First-principles data

C11H18CdO10 (P-1) / r²SCAN+rVV10 / ΔH_f: -0.65 eV/atom
triclinic C13H15N3O5 (P-1, no. 2) / r²SCAN+rVV10 / ΔH_f: -0.38 eV/atom
cubic LiK2AsF6 (Fm-3m, no. 225) / r2SCAN meta-GGA / ΔH_f: -2.71 eV/atom
Sr3Al (Pnma) / r2SCAN meta-GGA / ΔH_f: -0.09 eV/atom
Sr2CeZrO6 (P21/c) / r2SCAN meta-GGA / ΔH_f: -3.50 eV/atom
orthorhombic NpZnPb2S5 (Cmc2_1, no. 36) / r2SCAN meta-GGA / ΔH_f: -1.11 eV/atom
rhombohedral NpLa3Rb3Se8 (R-3m, no. 166) / r²SCAN+rVV10 / ΔH_f: -1.98 eV/atom
rhombohedral IrRbS2 (R3m, no. 160) / r2SCAN meta-GGA / ΔH_f: -0.83 eV/atom